Simulation summary

We ran hybrid DFT (HSE06) on orthorhombic LaPdGa2Si (100) in Imm2 (12.5 Å film) and found that its DOS near E_F (about ±0.2 eV) is 0.312 states/eV per atom. When monoclinic NbW3Mo6 (010) in P21/m (8.9 Å film) is calculated with hybrid DFT (HSE06), the DOS near E_F (about ±0.2 eV) is 0.587 states/eV per atom. When cubic Pd6Zn2B (111) in Fm-3m (18.3 Å film) is calculated with DFT (PBEsol), the DOS near E_F (about ±0.2 eV) is 0.355 states/eV per atom. We ran DFT (r2SCAN) on cubic WO2 (110) in Fm-3m (3.5 Å film) and found that its DOS near E_F (about ±0.2 eV) is 0.699 states/eV per atom. We ran DFT (PBEsol) on tetragonal MoNi2Cu (110) in P4/mmm (5.5 Å film) (remark: doubtful) and found that its DOS near E_F (about ±0.2 eV) is 0.723 states/eV per atom. We ran DFT-LDA on tetragonal SrNi2P2 in I4/mmm and found that its DOS near E_F (about ±0.2 eV) is 0.632 states/eV per atom. We ran HSE03+SOC on rhombohedral In3Te (11-20) in R-3m (8.2 Å film) and found that its DOS near E_F (about ±0.2 eV) is 0.337 states/eV per atom. When a (110)-oriented film of Ta4WMo (about 9 Å thick) is calculated with rev-vdW-DF2, the DOS near E_F (about ±0.2 eV) is 0.882 states/eV per atom. When tetragonal Ir4Cu (101) in I4/m (6.4 Å film) is calculated with DFT (PBEsol), the DOS near E_F (about ±0.2 eV) is 1.194 states/eV per atom. When orthorhombic AgF3 (001) in Pnma (8.4 Å film) is calculated with DFT (PBEsol), the DOS near E_F (about ±0.2 eV) is 0.343 states/eV per atom. When the (110) surface of TiTaMoRh in F-43m (11.1 Å film) is calculated with r²SCAN+SOC, the DOS near E_F (about ±0.2 eV) is 0.629 states/eV per atom. We ran LDA+SOC on orthorhombic HfZrCu3 (010) in Cmcm (12.6 Å film) and found that its DOS near E_F (about ±0.2 eV) is 0.595 states/eV per atom. When the (100) surface of Nb2CuSi2 in Immm (12.8 Å film) is calculated with HSE03, the DOS near E_F (about ±0.2 eV) is 0.351 states/eV per atom. We ran rVV10 on tetragonal NbF4 in I4/mmm (remark: doubtful: the average over energy may be far from the value at the Fermi level itself, and can even change the other way) and found that its DOS near E_F (about ±0.2 eV) is 0.662 states/eV per atom. We ran BEEF-vdW on hexagonal ZrAuIn (10-10) in P-62m (12.4 Å film) and found that its DOS near E_F (about ±0.2 eV) is 0.863 states/eV per atom. We ran DFT-LDA on tetragonal Pb8Te (001) in I4/mmm (5.0 Å film) (remark: doubtful) and found that its DOS near E_F (about ±0.2 eV) is 0.208 states/eV per atom.